Calculated properties

Task: estimate the r2SCAN + spin-orbit coupling result for HfPtGe (Pnma) (remark: The undoped crystal's own electrons and holes change the coefficient by 10 μV/K or more up to 10²⁰ per cm³ at 300 K, up to 10²¹ at 600 K and up to 10²¹ at 900 K, and the second set's often at heavier doping and lower temperature too. Those values, of which some even have their sign reversed, hang on the overlap, and on giving electrons and holes the same relaxation time. HSE06 gives these bands no gap).
Answer: ratio of a-axis electrical conductivity to relaxation time at 300 K without doping 13 ×10¹⁸ per Ω m s, ratio of a-axis electrical conductivity to relaxation time at 600 K without doping 15 ×10¹⁸ per Ω m s, ratio of a-axis electrical conductivity to relaxation time at 900 K without doping 18 ×10¹⁸ per Ω m s, undoped electrical conductivity over relaxation time along the b axis at 300 K 19 ×10¹⁸ per Ω m s, undoped electrical conductivity over relaxation time along the b axis at 600 K 26 ×10¹⁸ per Ω m s and undoped electrical conductivity over relaxation time along the b axis at 900 K 34 ×10¹⁸ per Ω m s

Task: estimate the DFT-r2SCAN result for Cu2MgIn2S5 (Cm).
Answer: E_form -0.8 eV atom⁻¹